{"formula": "trigonal Ta6CN2", "sg": "P-31m, #162", "xc": "DFT (PBE)", "density of states within about 0.4 eV of the Fermi level [states/eV per atom]": 0.332}
{"formula": "rhombohedral Sn2CGe", "sg": "R3m, #160", "case": "neutral vacant Sn site (Va_{Sn}) (3-fold site), supercell of 28 atoms", "xc": "r2SCAN meta-GGA", "density of states within about 0.4 eV of the Fermi level [states/eV per atom]": 0.270}
{"formula": "tetragonal ordered NaIn0.5Al0.5", "sg": "I-4m2, #119", "xc": "r2SCAN+rVV10", "density of states within about 0.4 eV of the Fermi level [states/eV per atom]": 0.135}
{"formula": "monoclinic MoW2Ge2Si4", "sg": "Cm, #8", "case": "neutral interstitial N atom (N_{i}), supercell of 27 atoms", "xc": "DFT (PBE)", "density of states within about 0.4 eV of the Fermi level [states/eV per atom]": 0.210}
{"formula": "HfTaTi2O8", "sg": "Cmm2", "xc": "DFT (PBE)", "remark": "doubtful", "density of states within about 0.4 eV of the Fermi level [states/eV per atom]": 0.329, "spin polarisation near the Fermi level [%]": 67.09}
{"formula": "tetragonal barium iron niobate (Ba2FeNbO6)", "sg": "P4/mmm, #123", "case": "substitutional La impurity at the Ba site (La_{Ba}), 12.5% La doping", "xc": "DFT (PBEsol)", "remark": "not the ground state", "density of states within about 0.4 eV of the Fermi level [states/eV per atom]": 0.231, "spin polarisation near the Fermi level [%]": -42.60, "net spin moment of the cell [μB]": 16.17, "largest spin moment on one atom [μB]": 3.251}
{"formula": "trigonal WTiCN", "sg": "P3m1, #156", "xc": "DFT (PBEsol)", "density of states within about 0.4 eV of the Fermi level [states/eV per atom]": 0.409, "spin polarisation near the Fermi level [%]": -4.06, "largest spin moment on one atom [μB]": 0.347}
{"formula": "monoclinic NbAsP", "sg": "C2/m, #12", "xc": "DFT-LDA", "density of states within about 0.4 eV of the Fermi level [states/eV per atom]": 0.173}
{"formula": "orthorhombic Co2FeB", "sg": "Pnma, #62", "xc": "DFT-LDA", "density of states within about 0.4 eV of the Fermi level [states/eV per atom]": 1.027, "spin polarisation near the Fermi level [%]": -43.87, "largest spin moment on one atom [μB]": 2.142}
{"formula": "hexagonal HfSTe", "sg": "P-6m2, #187", "case": "neutral Te on the S site (Te_{S}), supercell of 24 atoms", "xc": "PBE+D3(BJ)", "density of states within about 0.4 eV of the Fermi level [states/eV per atom]": 0.545}
{"formula": "trigonal SnTiSe4", "sg": "P-3m1, #164", "case": "neutral vacant Sn site (Va_{Sn}), supercell of 24 atoms", "xc": "rSCAN", "density of states within about 0.4 eV of the Fermi level [states/eV per atom]": 0.521}
{"formula": "Nb2C", "sg": "P-3m1", "case": "P substituting for C, 1 in 9", "xc": "DFT (PBEsol)", "density of states within about 0.4 eV of the Fermi level [states/eV per atom]": 0.526}